Calculated properties

| formula | system | functional | remark | result |
|---|---|---|---|---|
| bare (100) face of TiN | inhibitor layer of trichloro(propyl)silane (bound by Si(nPr)Cl3 → SiC3H7Cl2* + Cl*), 1.78 nm² periodic slab model | RPBE//r2SCAN+rVV10 | r2SCAN+rVV10 missed its lab check on layers' densities and losses; its electronic state is in doubt | coverage-dependent reaction energy per added molecule (0 to 0.6 molecules per nm²) -0.64 eV; coverage-dependent reaction energy per added molecule (0.6 to 1.1 molecules per nm²) -0.35 eV; coverage-dependent reaction energy per added molecule (1.1 to 1.7 molecules per nm²) -0.07 eV; coverage-dependent reaction energy per added molecule (1.7 to 2.2 molecules per nm²) 0.45 eV |
| bare W(110) surface | inhibitor layer of methanesulfonic acid (bound by MeSO3H → CH3SO3* + ½ H2), 1.48 nm² periodic slab model | RPBE//r2SCAN+rVV10 | r2SCAN+rVV10 missed its lab check on layers' densities and losses | coverage-dependent reaction energy per added molecule (0 to 0.7 molecules per nm²) -1.35 eV; coverage-dependent reaction energy per added molecule (0.7 to 1.3 molecules per nm²) -1.21 eV; coverage-dependent reaction energy per added molecule (1.3 to 2 molecules per nm²) -1.07 eV; coverage-dependent reaction energy per added molecule (2 to 2.7 molecules per nm²) -1.11 eV; coverage-dependent reaction energy per added molecule (2.7 to 3.4 molecules per nm²) -1.24 eV; coverage-dependent reaction energy per added molecule (3.4 to 4 molecules per nm²) -0.97 eV |
| pristine Cu(111) | ordered monolayer of the thiol C12H23F3S (R-SH → RS* + ½ H2, R = 12,12,12-trifluorododecyl) | optB88-vdW on rev-vdW-DF2 geometries | not checked against measurements; without the metal adatoms that real thiolates bind; a small difference, which magnifies errors | reaction energy ΔE$_r$ per molecule inserted into the monolayer (from 3.04 to 3.64 molecules/nm², negative if downhill) -2.4 eV; reaction energy ΔE$_r$ per molecule inserted into the monolayer (from 3.64 to 4.55 molecules/nm², negative if downhill) -2.6 eV |
| bare Ru(0001) | ordered monolayer of the carboxylic acid C7H6O2 (R-COOH → RCOO* + ½ H2, R = phenyl) | rev-vdW-DF2 | not checked against measurements; a small difference, which magnifies errors | reaction energy ΔE$_r$ per molecule inserted into the monolayer (from 3.17 to 3.97 molecules/nm², negative if downhill) -2.3 eV; reaction energy ΔE$_r$ per molecule inserted into the monolayer (from 3.97 to 4.54 molecules/nm², negative if downhill) -1.4 eV |
| clean monoclinic HfO$_2$(-111) | ordered monolayer of the thiol C6H6S (R-SH → RS* + H*, R = phenyl, H* on a surface anion) | r2SCAN+rVV10 on rev-vdW-DF2 geometries | not checked against measurements; a small difference, which magnifies errors; at one density or more, protons moved, so the layer isn't quite the equation's product | reaction energy ΔE$_r$ per molecule inserted into the monolayer (from 2.29 to 4.58 molecules/nm², negative if downhill) -0.7 eV |
| model native oxide of Cu: Cu$_2$O(100), bridging OH coverage 5.6 per nm² | inhibitor layer of butanethiol (bound by BuSH + OH* → C4H9S* + H2O), 1.43 nm² periodic slab model | HSE06-D3(BJ)//r2SCAN+rVV10 | r2SCAN+rVV10 missed its lab check on layers' densities and losses | coverage-dependent reaction energy per added molecule (0 to 0.7 molecules per nm²) -1.46 eV; coverage-dependent reaction energy per added molecule (0.7 to 1.4 molecules per nm²) -1.50 eV; coverage-dependent reaction energy per added molecule (1.4 to 2.1 molecules per nm²) -1.64 eV; coverage-dependent reaction energy per added molecule (2.1 to 2.8 molecules per nm²) -1.60 eV; coverage-dependent reaction energy per added molecule (2.8 to 3.5 molecules per nm²) -1.60 eV; coverage-dependent reaction energy per added molecule (3.5 to 4.2 molecules per nm²) -1.62 eV |
| amorphous Al$_2$O$_3$ with 7.2×10¹⁴ OH/cm² | inhibitor layer of methanethiol (bound by MeSH + OH* → CH3S* + H2O), 1.11 nm² periodic slab model | r2SCAN+rVV10 | this method missed its lab check on layers' densities and losses; one patch of a glass that a learned potential made; the slab has a lower form | coverage-dependent reaction energy per added molecule (0 to 0.9 molecules per nm²) 0.22 eV; coverage-dependent reaction energy per added molecule (0.9 to 1.8 molecules per nm²) 0.29 eV; coverage-dependent reaction energy per added molecule (1.8 to 2.7 molecules per nm²) 0.23 eV; coverage-dependent reaction energy per added molecule (2.7 to 3.6 molecules per nm²) 0.32 eV |
| amorphous SiO$_2$ with a methylated surface, used as a model of SiOCH, having 2.8 Si-CH$_3$ and 1.4 OH per square nanometer | inhibitor layer of (dimethylamino)dimethyl(3,3,3-trifluoropropyl)silane (bound by SiMe2(C2H4CF3)(NMe2) + H* → SiC5H10F3* + C2H7N), 1.45 nm² periodic slab model | optB88-vdW//r2SCAN+rVV10 | r2SCAN+rVV10 missed its lab check on layers' densities and losses; another form might fill its gaps; one patch of a glass that a learned potential made; the slab may have a lower form | coverage-dependent reaction energy per added molecule (0 to 0.7 molecules per nm²) -1.39 eV; coverage-dependent reaction energy per added molecule (0.7 to 1.4 molecules per nm²) 0.12 eV |